Simulation summary

Compound; Space group; System; Method; Remark; Result
Bi4Ge3O12; I-43d; Pb on Bi's site; DD-RSH-CAM; -; "E(0/1+) - E_VBM 1.69 eV; E_CBM - E(0/1+) 4.40 eV; E(1-/0) - E_VBM 1.82 eV; E_CBM - E(1-/0) 4.27 eV"
MgHgZn2S4; I-42m; N on S's site; DD-RSH-CAM; -; "E(1+/3+) - E_VBM 0.79 eV; E_CBM - E(1+/3+) 2.51 eV; E(1-/1+) - E_VBM 1.12 eV; E_CBM - E(1-/1+) 2.18 eV"
beta-Si3N4; P63/m; C on N's site next to interstitial H; r²SCAN; -; "E(0/2+) - E_VBM -0.62 eV; E(2-/0) - E_VBM 3.95 eV"
orthorhombic Mg₂InSbN₄; Pmn2₁; magnesium on the indium site; HSE; -; "E(1-/0) - E_VBM 0.41 eV; E_CBM - E(1-/0) 1.84 eV"
tetragonal Zn₂OS; I4̄2d; nitrogen substitutional on oxygen; r2SCAN with HSE06 band edges; -; "E(1-/0) - E_VBM 1.02 eV; E_CBM - E(1-/0) 1.54 eV"
orthorhombic copper zinc tin sulfide (Cu₂ZnSnS₄); Pmn2₁; magnesium substitutional on copper; HSE; further charges may be stable; "E(0/1+) - E_VBM 1.20 eV; E_CBM - E(0/1+) 0.02 eV"
HfSiO4; I41/amd; vacancy of Hf next to interstitial H; HSE; "the host may rearrange around v_Hf–H_i(+2); the host may rearrange around v_Hf–H_i(+1)"; "E(1+/2+) - E_VBM 0.64 eV; E_CBM - E(1+/2+) 6.60 eV"
monoclinic zinc tungstate (ZnWO₄); P2/c; vacant oxygen site, site 4g at 0.28 0.39 0.06; DD-RSH-CAM; further charges may be stable; "E(1+/2+) - E_VBM 3.82 eV; E_CBM - E(1+/2+) 1.66 eV; E(0/1+) - E_VBM 4.28 eV; E_CBM - E(0/1+) 1.20 eV; E(2-/0) - E_VBM 4.86 eV; E_CBM - E(2-/0) 0.63 eV"